Relaxed structures from a DFT study of Tc on Si's site in Si3N4 (P63/m)

They can include metastable forms and reference structures, such as a clean host or a free molecule. Learned potentials proposed many of the starting structures, and made any amorphous part.

A periodic cell (N96Si71Tc, charge -1), relaxed in HSE06:
168
Lattice="0 -13.173 0 11.4082 -6.5865 0 -3.8027 6.5865 11.6245" pbc="T T T"
Tc 10.883 -16.869 0.727
N 8.733 -15.456 0.726
Si 5.404 -14.683 0.724
Si 9.998 -14.226 0.724
N 5.207 -12.962 0.72
N 1.366 -11.182 0.727
N 8.984 -11.169 0.721
Si 7.386 -10.493 0.718
N 4.825 -8.773 0.727
N 7.598 -8.78 0.724
N 0.035 -8.489 0.724
Si 9.189 -8.095 0.726
Si 1.661 -8.03 0.728
Si 6.217 -7.743 0.728
N 8.978 -6.382 0.727
N 1.498 -6.304 0.731
N 5.143 -4.623 0.731
Si 3.579 -3.884 0.734
N 1.018 -2.154 0.726
N 3.808 -2.174 0.729
Si 2.422 -1.123 0.727
Si 7.834 -15.883 2.185
N 6.262 -15.129 2.166
N 2.398 -13.364 2.187
N 9.918 -13.337 2.2
Si 5.167 -12.012 2.173
Si 2.171 -11.624 2.153
Si 9.81 -11.614 2.183
N 3.798 -10.973 2.19
N 6.586 -11.008 2.166
Si 4.017 -9.267 2.183
N 2.456 -8.519 2.186
N 10.027 -8.547 2.185
N 6.172 -6.796 2.18
Si 8.944 -5.454 2.215
Si 1.392 -5.397 2.188
Si 5.984 -5.073 2.18
N 0 -4.371 2.179
N 2.778 -4.363 2.198
N 7.564 -4.405 2.179
Si 0.211 -2.651 2.18
N 10.328 -17.713 2.417
N 8.621 -15.354 3.636
Si 5.412 -14.686 3.623
Si 10.022 -14.333 3.627
N 5.217 -12.966 3.623
N 8.985 -11.17 3.636
Si 7.387 -10.503 3.616
N -0.007 -8.794 3.632
N 4.827 -8.768 3.637
N 7.591 -8.795 3.625
Si 1.585 -8.109 3.626
Si 9.179 -8.12 3.644
Si 6.223 -7.742 3.635
N 1.402 -6.375 3.626
N 5.166 -4.615 3.639
Si 3.593 -3.889 3.645
N 1.023 -2.161 3.636
N 3.816 -2.179 3.638
Si 2.429 -1.136 3.631
N 1.408 -11.177 3.661
Si -0.199 -10.538 3.699
N 8.923 -6.421 3.674
Si 5.187 -12.022 5.078
Si 2.226 -11.646 5.096
N 3.817 -10.975 5.1
N 6.593 -11.012 5.061
Si 4.016 -9.26 5.085
N 2.43 -8.551 5.083
N -1.408 -6.791 5.08
N 6.183 -6.792 5.088
Si 1.382 -5.431 5.082
Si 8.984 -5.441 5.099
Si -1.584 -5.062 5.077
Si 6.015 -5.067 5.084
N 0.007 -4.387 5.076
N 2.782 -4.404 5.089
N 7.605 -4.391 5.093
Si 0.213 -2.669 5.085
Si 7.82 -2.678 5.088
N -1.374 -1.971 5.092
N 6.235 -1.971 5.08
N 2.4 -0.2 5.094
N -1.012 2.152 5.155
N 8.625 -15.343 6.539
N 5.204 -12.976 6.523
N 8.996 -11.196 6.524
Si 7.404 -10.506 6.502
N 0.003 -8.785 6.546
N 4.822 -8.76 6.539
N 7.605 -8.785 6.527
Si 1.595 -8.109 6.538
Si 9.196 -8.107 6.546
Si -1.376 -7.74 6.535
Si 6.225 -7.742 6.539
N 1.412 -6.383 6.533
N 5.179 -4.614 6.535
Si 3.593 -3.912 6.54
N 1.018 -2.17 6.538
N 3.801 -2.197 6.542
Si 5.394 -1.522 6.532
Si 2.422 -1.151 6.541
N 1.389 -11.195 6.556
Si -0.203 -10.504 6.573
N 9.004 -6.385 6.56
N 6.596 -11.022 7.922
Si 5.185 -12.029 7.982
N 3.808 -10.979 7.996
Si 4.018 -9.266 7.99
N 2.435 -8.554 7.991
N -1.398 -6.788 7.983
N 6.192 -6.79 7.991
Si 1.383 -5.434 7.985
Si -1.577 -5.061 7.983
Si 6.016 -5.062 7.987
N 0.013 -4.388 7.972
N 2.787 -4.421 7.986
N 7.608 -4.386 7.994
Si 0.211 -2.672 7.992
Si 7.819 -2.669 7.992
N -1.374 -1.964 7.999
N 6.23 -1.975 7.984
N 2.381 -0.206 7.994
Si -2.423 1.156 8.005
Si 2.217 1.521 8.003
N -1.021 2.18 8.018
Si 7.407 -10.538 9.378
N 0.015 -8.766 9.447
N 4.819 -8.767 9.441
N 7.597 -8.793 9.442
Si 1.61 -8.099 9.449
Si -1.372 -7.724 9.446
Si 6.218 -7.745 9.445
N 1.416 -6.378 9.44
N -2.395 -4.591 9.417
N 5.179 -4.584 9.428
Si 3.581 -3.916 9.44
N 1.024 -2.182 9.44
N 3.787 -2.209 9.445
Si 5.376 -1.534 9.433
Si 2.42 -1.155 9.445
N 5.123 0.165 9.407
N 1.367 1.973 9.449
N -2.78 4.426 9.441
Si -2.219 -1.521 9.455
N -2.405 0.212 9.461
Si -0.207 2.697 9.453
N 6.526 -11.125 10.66
N 3.762 -10.991 10.906
Si 4.032 -9.297 10.891
N 2.46 -8.541 10.907
N -1.404 -6.777 10.89
N 6.114 -6.75 10.872
Si 1.364 -5.425 10.892
Si -1.631 -5.038 10.925
Si 6.006 -5.027 10.884
N -0.006 -4.387 10.883
N 2.783 -4.42 10.892
N 7.605 -4.37 10.894
Si 0.214 -2.68 10.895
Si 7.816 -2.65 10.897
N 6.223 -1.962 10.892
N -1.347 -1.932 10.895
N 2.369 -0.21 10.9
Si 5.143 1.133 10.865
Si -2.411 1.19 10.898
Si 2.182 1.514 10.907
N -1.025 2.223 10.897

A periodic cell (N96Si71Tc, charge -2, net moment 1 μB), relaxed in HSE06:
168
Lattice="0 -13.173 0 11.4082 -6.5865 0 -3.8027 6.5865 11.6245" pbc="T T T"
Tc 1.959 -13.793 0.259
N 8.618 -15.36 0.73
Si 5.333 -14.692 0.713
Si 9.998 -14.322 0.734
N 5.251 -12.938 0.727
N 8.977 -11.218 0.73
Si 7.405 -10.489 0.731
Si -0.198 -10.449 0.745
N 7.619 -8.774 0.73
N -0.015 -8.737 0.734
N 4.834 -8.706 0.728
Si 1.593 -8.102 0.731
Si 9.226 -8.119 0.716
Si 6.254 -7.718 0.727
N 1.41 -6.38 0.726
N 9.021 -6.385 0.725
N 5.154 -4.614 0.723
Si 3.55 -3.798 0.705
N 1.017 -2.498 0.699
N 3.793 -2.143 0.653
N 1.45 -10.958 0.785
Si 0.229 -2.734 2.146
N 10.401 -17.577 2.187
Si 7.797 -15.84 2.176
N 6.227 -15.126 2.173
N 9.953 -13.387 2.19
Si 5.185 -12.002 2.177
Si 9.803 -11.666 2.195
Si 2.235 -11.568 2.222
N 6.596 -10.977 2.187
N 3.84 -10.921 2.195
Si 4.032 -9.217 2.18
N 10.047 -8.568 2.175
N 2.446 -8.514 2.189
N 6.217 -6.775 2.185
Si 1.392 -5.429 2.178
Si 8.991 -5.424 2.172
Si 5.997 -5.047 2.165
N -0.022 -4.447 2.238
N 2.791 -4.414 2.176
N 7.603 -4.387 2.177
N 2.367 -13.245 2.256
N 8.62 -15.353 3.631
Si 5.382 -14.683 3.615
Si 10.013 -14.322 3.645
N 5.231 -12.952 3.635
Si -0.209 -10.474 3.644
Si 7.397 -10.488 3.643
N -0.007 -8.759 3.634
N 7.617 -8.772 3.639
N 4.833 -8.733 3.642
Si 1.594 -8.097 3.639
Si 9.216 -8.105 3.618
Si 6.242 -7.725 3.634
N 1.416 -6.378 3.641
N 9.024 -6.378 3.625
N 5.171 -4.607 3.632
Si 3.58 -3.889 3.614
N 1.023 -2.191 3.612
N 3.792 -2.174 3.626
Si 2.405 -1.119 3.571
N 8.972 -11.206 3.653
N 1.393 -11.099 3.678
Si 5.19 -12.013 5.088
Si 2.213 -11.648 5.092
N 3.81 -10.972 5.093
N 6.591 -10.987 5.1
Si 4.018 -9.256 5.084
N 2.437 -8.542 5.092
N -1.421 -6.793 5.105
N 6.208 -6.786 5.092
Si 1.381 -5.427 5.087
Si 8.986 -5.431 5.078
Si -1.59 -5.066 5.106
Si 6.008 -5.061 5.078
N -0.001 -4.39 5.103
N 2.781 -4.404 5.08
N 7.602 -4.392 5.073
Si 0.226 -2.673 5.064
Si 7.808 -2.675 5.076
N -1.366 -1.972 5.077
N 6.224 -1.969 5.076
N 2.376 -0.201 5.082
N -1.019 2.177 5.088
N 8.619 -15.364 6.526
N 5.226 -12.965 6.542
N 1.384 -11.192 6.549
Si -0.207 -10.499 6.542
N -0.002 -8.781 6.529
N 4.83 -8.765 6.537
N 7.614 -8.787 6.54
Si 1.591 -8.105 6.543
Si 9.207 -8.113 6.529
Si 6.233 -7.747 6.537
N 1.408 -6.379 6.544
N 9.018 -6.391 6.523
N 5.163 -4.627 6.533
Si 3.583 -3.907 6.531
N 1.022 -2.178 6.532
N 3.801 -2.192 6.532
Si 5.393 -1.521 6.53
Si 2.42 -1.148 6.521
N 8.988 -11.213 6.567
Si 7.408 -10.504 6.556
Si -1.392 -7.745 6.57
N 7.589 -4.428 7.941
Si 5.199 -12.02 8.001
N 3.816 -10.98 7.99
N 6.608 -11.004 8.012
Si 4.017 -9.262 7.99
N 2.44 -8.546 7.989
N -1.441 -6.82 8.036
N 6.189 -6.81 7.993
Si 1.376 -5.434 8
Si -1.59 -5.094 8.037
Si 6.001 -5.087 7.983
N 0 -4.396 8
N 2.775 -4.402 7.987
Si 0.217 -2.679 7.985
Si 7.806 -2.715 7.968
N -1.367 -1.973 7.982
N 6.227 -1.984 7.977
N 2.411 -0.199 7.979
Si -2.422 1.142 7.98
Si 2.221 1.523 7.994
N -1.013 2.149 7.979
N 0.017 -8.809 9.382
N 4.828 -8.781 9.439
N 7.615 -8.781 9.447
Si 6.222 -7.76 9.446
N 5.158 -4.638 9.429
Si 3.593 -3.902 9.436
N 3.808 -2.188 9.429
N 1.025 -2.137 9.427
Si -2.201 -1.523 9.438
Si 5.41 -1.53 9.443
Si 2.439 -1.138 9.435
N -2.386 0.191 9.425
N 1.385 1.961 9.442
Si -0.21 2.661 9.44
N -2.791 4.28 9.405
Si 7.42 -10.5 9.471
Si 1.587 -8.114 9.45
Si -1.412 -7.807 9.536
N 1.405 -6.378 9.455
N -2.389 -4.579 9.486
N 5.236 0.203 9.452
N 7.57 -4.489 10.827
Si 5.204 -12.011 10.905
N 3.809 -10.98 10.897
N 6.58 -10.946 10.919
Si 4.008 -9.261 10.897
N 2.447 -8.534 10.891
N 6.144 -6.819 10.895
Si 1.402 -5.414 10.907
Si 5.986 -5.1 10.887
N 2.806 -4.394 10.895
N 0.069 -4.319 10.888
Si 7.808 -2.781 10.887
Si 0.237 -2.616 10.894
N 6.21 -2.046 10.882
N -1.359 -1.937 10.895
N 2.417 -0.196 10.892
Si -2.413 1.138 10.887
Si 2.204 1.532 10.911
N -1.013 2.147 10.877
Si -1.513 -4.998 10.97
N -3.269 -6.695 11.302

A periodic cell (N96Si71Tc, charge -3), relaxed in HSE06:
168
Lattice="0 -13.173 0 11.4082 -6.5865 0 -3.8027 6.5865 11.6245" pbc="T T T"
Tc 10.702 -16.559 0.487
N 8.64 -15.414 0.736
Si 5.404 -14.692 0.72
Si 2.412 -14.286 0.718
N 5.212 -12.969 0.72
N 8.992 -11.162 0.722
N 1.358 -11.093 0.689
Si 7.391 -10.509 0.72
N 4.868 -8.811 0.728
N 7.6 -8.8 0.725
Si 9.186 -8.11 0.727
Si 6.23 -7.75 0.73
N 8.923 -6.423 0.736
N 1.712 -6.213 0.712
N 5.129 -4.636 0.726
Si 3.573 -3.874 0.724
N 1.014 -2.159 0.72
N 3.8 -2.162 0.724
Si 10.102 -14.311 0.763
Si 1.773 -7.951 0.787
N 0.227 -8.228 1.111
Si 2.132 -11.579 2.1
Si 7.824 -15.896 2.185
N 6.235 -15.145 2.176
N 2.372 -13.343 2.168
N 9.808 -13.344 2.221
Si 5.164 -12.019 2.172
Si 9.798 -11.645 2.186
N 3.8 -10.985 2.189
N 6.591 -11.015 2.173
Si 4.073 -9.289 2.2
N 10.033 -8.557 2.182
N 2.583 -8.474 2.226
N 6.151 -6.808 2.189
Si 1.422 -5.383 2.174
Si 8.989 -5.41 2.158
Si 5.978 -5.081 2.181
N -0.002 -4.392 2.166
N 7.547 -4.419 2.184
N 2.776 -4.305 2.21
Si 0.208 -2.671 2.171
N 10.276 -17.564 2.307
N 8.598 -15.359 3.65
Si 5.405 -14.683 3.626
Si 10 -14.332 3.62
N 5.219 -12.964 3.628
N 1.377 -11.162 3.625
N 8.992 -11.149 3.641
Si -0.239 -10.486 3.605
Si 7.392 -10.496 3.621
N 7.61 -8.786 3.633
Si 1.572 -8.098 3.578
Si 9.194 -8.098 3.636
Si 6.237 -7.746 3.648
N 1.421 -6.354 3.616
N 8.958 -6.401 3.644
N 5.156 -4.623 3.649
N 1.015 -2.162 3.629
N 3.805 -2.157 3.649
Si 2.412 -1.119 3.612
N -0.016 -8.765 3.714
N 4.883 -8.811 3.664
Si 3.594 -3.868 3.653
Si 5.179 -12.015 5.079
Si 2.2 -11.631 5.059
N 3.802 -10.974 5.091
N 6.595 -11.012 5.065
Si 4.009 -9.258 5.086
N 2.432 -8.538 5.065
N -1.431 -6.787 5.086
N 6.188 -6.802 5.107
Si 1.386 -5.429 5.072
Si 8.998 -5.437 5.074
Si -1.586 -5.063 5.073
Si 6.015 -5.076 5.093
N 0.007 -4.387 5.071
N 2.783 -4.393 5.097
N 7.601 -4.401 5.102
Si 0.207 -2.67 5.08
Si 7.812 -2.688 5.088
N -1.376 -1.965 5.097
N 6.221 -1.982 5.086
N 2.378 -0.192 5.08
N -1.009 2.156 5.114
N 8.618 -15.35 6.541
N 5.195 -12.976 6.518
N 1.381 -11.193 6.536
N 9.002 -11.188 6.521
Si -0.213 -10.503 6.534
Si 7.404 -10.518 6.514
N 4.817 -8.765 6.546
Si 1.59 -8.114 6.517
Si -1.382 -7.742 6.529
N 1.409 -6.384 6.523
N 9.011 -6.387 6.547
Si 3.598 -3.917 6.549
N 1.007 -2.169 6.536
N 3.792 -2.198 6.545
Si 5.385 -1.52 6.533
Si 2.41 -1.148 6.529
N -0.003 -8.784 6.553
N 7.606 -8.794 6.562
Si 9.196 -8.109 6.557
Si 6.223 -7.755 6.566
N 5.178 -4.638 6.553
N 6.597 -11.044 7.92
Si 5.172 -12.041 7.998
N 3.798 -10.982 7.982
Si 4.009 -9.27 7.995
N 2.427 -8.555 7.978
N -1.407 -6.786 7.975
N 6.21 -6.828 8.033
Si 1.383 -5.44 7.979
Si -1.572 -5.059 7.976
Si 6.022 -5.098 8.008
N 0.02 -4.39 7.958
N 2.795 -4.44 7.989
N 7.608 -4.403 7.999
Si 0.205 -2.673 7.997
Si 7.813 -2.682 7.99
N -1.389 -1.971 8.02
N 6.222 -1.991 7.98
N 2.359 -0.211 7.983
Si -2.415 1.142 7.999
Si 2.21 1.518 7.986
N -1.022 2.181 7.993
Si 7.394 -10.623 9.421
N 4.798 -8.779 9.446
N 0.008 -8.749 9.422
Si 1.608 -8.103 9.441
Si -1.383 -7.715 9.442
N 1.418 -6.381 9.433
N -2.37 -4.58 9.399
N 5.185 -4.615 9.443
Si 3.586 -3.948 9.449
N 1.038 -2.197 9.433
N 3.779 -2.245 9.446
Si 5.358 -1.553 9.426
Si 2.43 -1.163 9.438
N 5.008 0.112 9.377
N 1.36 1.97 9.434
Si -0.203 2.716 9.422
N -2.788 4.426 9.434
Si 6.213 -7.788 9.523
Si -2.218 -1.546 9.51
N -2.393 0.199 9.459
N 7.588 -8.858 9.602
N 6.576 -11.395 10.602
N 3.76 -11.013 10.891
Si 4.036 -9.317 10.917
N 2.437 -8.564 10.893
N -1.415 -6.768 10.884
N 6.148 -6.768 10.911
Si 1.361 -5.435 10.891
Si 6.022 -5.06 10.903
Si -1.647 -5.013 10.931
N 0.004 -4.394 10.868
N 2.79 -4.448 10.898
N 7.617 -4.38 10.893
Si 0.236 -2.692 10.9
Si 7.811 -2.658 10.892
N 6.217 -1.973 10.884
N -1.294 -1.907 10.917
N 2.353 -0.222 10.897
Si 5.141 1.088 10.876
Si -2.372 1.205 10.886
Si 2.181 1.509 10.898
N -1.022 2.282 10.86

A periodic cell (N96Si71Tc, charge -3, net moment 2 μB), relaxed in HSE06:
168
Lattice="0 -13.173 0 11.4082 -6.5865 0 -3.8027 6.5865 11.6245" pbc="T T T"
N 8.66 -15.304 0.737
Si 5.328 -14.713 0.73
Si 10.083 -14.313 0.736
N 5.275 -12.94 0.726
N 1.42 -11.169 0.721
N 8.97 -11.228 0.727
Si -0.166 -10.487 0.727
Si 7.388 -10.445 0.722
N 0.044 -8.774 0.73
N 7.525 -8.787 0.719
Si 1.669 -8.098 0.725
Si 9.064 -8.12 0.718
Tc 5.43 -7.715 0.721
N 3.942 -6.769 0.721
N 1.277 -6.386 0.723
N 9.049 -6.372 0.724
Si 3.695 -5 0.723
N 5.355 -4.571 0.724
N 0.993 -2.136 0.711
N 3.803 -2.135 0.723
Si 2.478 -1.177 0.715
Si 0.184 -2.644 2.139
N 10.435 -17.59 2.176
Si 7.836 -15.801 2.181
N 6.254 -15.121 2.18
N 10.024 -13.369 2.197
N 2.37 -13.346 2.168
Si 5.204 -12.013 2.171
Si 2.253 -11.622 2.175
Si 9.807 -11.644 2.176
N 6.602 -10.998 2.189
N 3.845 -10.948 2.196
Si 4.107 -9.199 2.204
N 2.426 -8.599 2.212
N 9.995 -8.562 2.159
Si 1.322 -5.463 2.197
Si 9.022 -5.432 2.169
Si 6.127 -5.047 2.216
N 2.836 -4.617 2.186
N -0.01 -4.37 2.182
N 7.692 -4.34 2.198
N 6.297 -6.71 2.361
N 8.634 -15.318 3.648
Si 5.386 -14.707 3.611
Si 10.045 -14.319 3.646
N 5.206 -12.974 3.633
N 1.397 -11.182 3.635
N 8.977 -11.21 3.637
Si -0.193 -10.504 3.636
Si 7.392 -10.486 3.632
Si 1.595 -8.137 3.642
Si 9.189 -8.106 3.614
N 9.062 -6.374 3.633
N 5.23 -4.541 3.645
Si 3.617 -3.931 3.578
N 1.013 -2.176 3.592
N 3.786 -2.207 3.618
Si 2.42 -1.148 3.584
N -0.004 -8.792 3.654
N 4.833 -8.758 3.749
N 7.612 -8.784 3.686
Si 6.234 -7.728 3.674
N 1.345 -6.416 3.653
Si 0.209 -2.677 5.04
N 2.387 -0.207 5.046
Si 5.186 -12.027 5.081
Si 2.216 -11.656 5.081
N 3.806 -10.987 5.117
N 6.592 -11.01 5.09
Si 4.011 -9.268 5.14
N 2.42 -8.567 5.114
N -1.405 -6.789 5.103
Si 1.383 -5.443 5.082
Si 9 -5.429 5.079
Si -1.589 -5.065 5.082
Si 6.025 -5.063 5.09
N 0.004 -4.395 5.07
N 2.8 -4.437 5.054
N 7.622 -4.386 5.091
Si 7.817 -2.667 5.083
N -1.375 -1.976 5.069
N 6.233 -1.964 5.08
N -1.004 2.176 5.095
N 6.206 -6.781 5.151
N 8.625 -15.348 6.541
N 5.22 -12.973 6.539
N 1.38 -11.197 6.532
N 8.983 -11.202 6.534
Si 7.395 -10.498 6.537
N 7.601 -8.783 6.55
Si 9.194 -8.11 6.519
N 1.409 -6.386 6.541
N 9.028 -6.382 6.529
N 5.186 -4.604 6.543
Si 3.593 -3.918 6.515
N 1.02 -2.185 6.478
N 3.801 -2.202 6.503
Si 5.393 -1.527 6.531
Si 2.42 -1.157 6.49
Si -0.206 -10.502 6.558
N -0.004 -8.784 6.556
N 4.818 -8.762 6.59
Si 1.589 -8.11 6.559
Si -1.381 -7.742 6.55
Si 6.219 -7.739 6.569
Si 0.211 -2.681 7.931
N 2.403 -0.2 7.912
Si 5.193 -12.021 7.993
N 3.815 -10.977 8.001
N 6.599 -11.004 7.991
Si 4.009 -9.258 8.03
N 2.423 -8.553 8.011
N -1.417 -6.794 7.996
N 6.202 -6.783 8.011
Si 1.385 -5.437 7.996
Si -1.585 -5.067 7.987
Si 6.017 -5.061 7.995
N 0.003 -4.4 7.957
N 2.792 -4.425 7.973
N 7.614 -4.391 7.984
Si 7.817 -2.674 7.996
N -1.38 -1.981 7.961
N 6.234 -1.973 7.983
Si -2.417 1.145 7.989
Si 2.22 1.517 7.985
N -1.005 2.158 8.016
N 1.033 -2.173 9.322
Si 7.411 -10.505 9.446
N 7.601 -8.793 9.435
N 1.402 -6.386 9.444
N -2.406 -4.597 9.432
N 5.177 -4.618 9.441
Si 3.591 -3.9 9.433
N 3.812 -2.198 9.373
Si -2.208 -1.55 9.433
Si 5.389 -1.521 9.443
Si 2.434 -1.143 9.391
N -2.455 0.171 9.417
N 5.259 0.21 9.438
N 1.424 2.041 9.43
N -2.791 4.414 9.449
N -0.019 -8.792 9.452
N 4.831 -8.733 9.458
Si 1.581 -8.118 9.476
Si -1.384 -7.733 9.466
Si 6.241 -7.732 9.456
Si -0.186 2.657 9.494
N 2.496 -0.126 10.705
Si 5.218 -12.02 10.903
N 6.632 -11.005 10.903
N 3.888 -10.928 10.887
Si 4.032 -9.216 10.919
N 2.449 -8.535 10.907
N -1.433 -6.76 10.885
N 6.222 -6.781 10.901
Si 1.402 -5.425 10.905
Si 6.005 -5.057 10.902
Si -1.55 -5.035 10.892
N 0.042 -4.361 10.877
N 2.8 -4.412 10.879
N 7.597 -4.37 10.879
Si 0.305 -2.612 10.868
Si 7.79 -2.643 10.908
N -1.377 -2.013 10.862
N 6.193 -1.975 10.899
Si -2.481 1.124 10.873
Si 2.324 1.538 10.857
N -0.968 1.972 10.886

A periodic cell (N96Si71Tc, charge -4, net moment 1 μB), relaxed in HSE06:
168
Lattice="0 -13.173 0 11.4082 -6.5865 0 -3.8027 6.5865 11.6245" pbc="T T T"
Tc 2.252 -13.843 0.191
N 8.611 -15.351 0.727
Si 5.368 -14.689 0.708
Si 9.983 -14.298 0.728
N 5.299 -12.944 0.738
N 8.967 -11.209 0.73
Si 7.381 -10.498 0.721
Si -0.201 -10.429 0.748
N 7.617 -8.779 0.732
N -0.042 -8.706 0.734
N 4.823 -8.708 0.726
Si 1.579 -8.105 0.73
Si 9.231 -8.118 0.716
Si 6.245 -7.734 0.727
N 1.386 -6.37 0.726
N 9.023 -6.383 0.728
N 5.162 -4.657 0.722
Si 3.57 -3.829 0.701
N 0.99 -2.425 0.739
N 3.869 -2.201 0.659
N 1.435 -10.853 0.825
N 10.38 -17.559 2.19
Si 7.803 -15.845 2.176
N 6.241 -15.129 2.183
N 9.934 -13.376 2.194
Si 5.176 -12.009 2.177
Si 9.797 -11.652 2.197
Si 2.236 -11.627 2.152
N 6.589 -10.974 2.194
N 3.838 -10.929 2.193
Si 4.018 -9.231 2.17
N 10.025 -8.571 2.191
N 2.454 -8.482 2.191
N 6.22 -6.788 2.189
Si 1.376 -5.422 2.176
Si 8.994 -5.424 2.172
Si 6.001 -5.063 2.165
N 2.793 -4.429 2.174
N 7.602 -4.392 2.177
Si 0.224 -2.709 2.154
N 2.418 -13.273 2.311
N -0.032 -4.436 2.254
N 8.623 -15.358 3.633
Si 5.379 -14.688 3.615
Si 10.015 -14.324 3.642
N 5.249 -12.957 3.643
Si -0.192 -10.485 3.634
Si 7.39 -10.49 3.645
N -0.004 -8.762 3.627
N 4.825 -8.741 3.638
Si 1.595 -8.094 3.633
Si 9.206 -8.107 3.626
Si 6.232 -7.735 3.635
N 1.402 -6.375 3.642
N 9.02 -6.378 3.627
N 5.17 -4.62 3.629
Si 3.578 -3.896 3.612
N 1.016 -2.203 3.639
N 3.795 -2.189 3.644
Si 2.399 -1.13 3.588
N 8.964 -11.203 3.659
N 1.396 -11.123 3.66
N 7.608 -8.774 3.654
Si 5.19 -12.017 5.088
Si 2.208 -11.664 5.071
N 3.808 -10.981 5.093
N 6.588 -10.986 5.106
Si 4.013 -9.266 5.078
N 2.437 -8.543 5.088
N -1.426 -6.799 5.101
N 6.2 -6.789 5.092
Si 1.372 -5.43 5.089
Si 8.988 -5.428 5.076
Si -1.598 -5.073 5.111
Si 6.006 -5.064 5.077
N -0.009 -4.395 5.111
N 2.778 -4.412 5.079
N 7.599 -4.394 5.067
Si 0.218 -2.679 5.078
Si 7.809 -2.676 5.076
N -1.373 -1.971 5.086
N 6.221 -1.975 5.078
N 2.377 -0.213 5.108
N -1.016 2.173 5.083
N 8.617 -15.369 6.522
N 5.227 -12.968 6.544
N 1.387 -11.198 6.543
Si -0.204 -10.503 6.539
N -0.003 -8.786 6.511
N 4.83 -8.771 6.529
N 7.611 -8.786 6.545
Si 1.588 -8.11 6.54
Si 9.203 -8.11 6.536
Si 6.229 -7.75 6.539
N 1.411 -6.384 6.54
N 9.005 -6.389 6.52
N 5.158 -4.629 6.528
Si 3.577 -3.91 6.532
N 1.016 -2.184 6.544
N 3.797 -2.198 6.536
Si 5.388 -1.524 6.532
Si 2.413 -1.157 6.534
N 8.986 -11.217 6.566
Si 7.411 -10.508 6.562
Si -1.394 -7.744 6.578
N 7.577 -4.429 7.927
Si 5.202 -12.018 8.003
N 3.815 -10.981 7.987
N 6.597 -10.994 8.011
Si 4.02 -9.264 7.986
N 2.451 -8.544 7.978
N -1.429 -6.824 8.025
N 6.174 -6.806 7.989
Si 1.372 -5.44 8.004
Si 5.991 -5.081 7.985
N 0.003 -4.398 7.987
N 2.773 -4.406 7.984
Si 0.208 -2.686 7.998
Si 7.803 -2.713 7.971
N -1.365 -1.952 7.985
N 6.217 -1.988 7.976
N 2.414 -0.207 7.986
Si -2.433 1.145 7.98
Si 2.222 1.514 7.99
N -1.011 2.13 7.972
Si -1.589 -5.101 8.057
N 0.049 -8.845 9.323
N 4.83 -8.777 9.433
N 7.606 -8.768 9.444
Si 1.588 -8.116 9.443
Si 6.22 -7.748 9.45
N 1.424 -6.382 9.446
N 5.149 -4.628 9.43
N 3.801 -2.195 9.43
N 1.013 -2.135 9.433
Si -2.209 -1.515 9.445
Si 5.406 -1.532 9.448
Si 2.429 -1.15 9.441
N -2.413 0.204 9.426
N 5.233 0.204 9.45
N 1.39 1.933 9.442
Si -0.201 2.653 9.433
N -2.784 4.278 9.379
Si 7.437 -10.501 9.472
N -2.377 -4.525 9.454
Si 3.569 -3.911 9.45
Si -1.382 -7.811 9.582
N 7.578 -4.432 10.834
Si 5.227 -12.009 10.906
N 3.815 -10.988 10.896
N 6.561 -10.905 10.917
Si 4.015 -9.269 10.891
N 2.465 -8.535 10.878
N 6.135 -6.79 10.89
Si 1.291 -5.419 10.912
Si 6.003 -5.059 10.888
N 2.759 -4.398 10.896
N -0.009 -4.315 10.882
Si 0.204 -2.647 10.896
N 6.206 -2.03 10.88
N -1.361 -1.892 10.897
N 2.425 -0.209 10.895
Si -2.432 1.162 10.889
Si 2.215 1.514 10.907
N -1.005 2.136 10.874
Si -3.555 3.906 10.906
Si -1.663 -5.161 11.032
N -3.018 -6.478 11.193
